Calculated properties

crystal	symmetry	case	theory	remark	result
Y2Ir3Ga	P63/mmc	neutral Y vacancy, 36-atom cell, from the pure elements	DFT (r2SCAN)	-	formation enthalpy 3.16 eV
FrAsH(010)	C2/m, no. 12	5.7 Å film	r2SCAN+SOC	doubtful: it includes the strain energy of another functional's geometry	surface energy σ 0.26 J m-2
LiTaCoAl	F-43m, no. 216	neutral aluminum-on-tantalum antisite (Al_{Ta}), 32-atom cell, from the pure elements	DFT-PBEsol	-	formation enthalpy 0.68 eV
NaBiTi2O6	P4mm, no. 99	neutral sodium vacancy defect (Vac_{Na}), 40-atom cell, from the pure elements	DFT (r2SCAN)	-	formation enthalpy 4.85 eV
LaPdGa2Si	C2, no. 5	-	DFT (r2SCAN)	-	density of electronic states g(E) within roughly 0.4 eV on either side of the Fermi level 0.263 states/eV per atom
zircon GdVO4	-	substitutional silicon on the oxygen site (Si_{O}), 12.5% Si	rMS-RPBEl	-	theoretical widest band gap in the vicinity of the Fermi level 1.479 eV; theoretical E_gap (HOMO-LUMO) 0.477 eV
CrCoPt2	I4/mmm	-	SevenNet-0 (machine-learned potential)	not the ground state; without LO-TO splitting	ω_max(Γ) 172 cm-1
LaAs2(001)	P2_1/c, no. 14	15.2 Å film	hybrid DFT (HSE06)	-	conduction band minimum below the vacuum level 3.18 eV
Ga2AlN3	P-4m2, no. 115	neutral gallium vacancy defect (Vac_{Ga}) (site 1 of 3), 48-atom cell	r2SCAN+D3(BJ)	doubtful: the cell, or its vacuum, may be too small for this result	net spin magnetisation per cell 1 μB; largest local spin magnetic moment μ_spin 0.397 μB
LiSr4Fe3O12	Im-3m, no. 229	neutral oxygen vacancy defect (Vac_{O}) (next to 2 Fe), 40-atom cell	hybrid DFT (HSE06)	doubtful	net spin magnetisation per cell 22 μB
Na2CdSnCl6	R3, no. 146	neutral cadmium-on-sodium antisite (Cd_{Na}) (site 2 of 2), 30-atom cell, from the pure elements	MACE-MPA-0+D3(BJ) (machine-learned potential)	-	formation enthalpy 2.57 eV
In2TeSe	-	sheet	DFT-PBEsol	doubtful	ionization energy 5.61 eV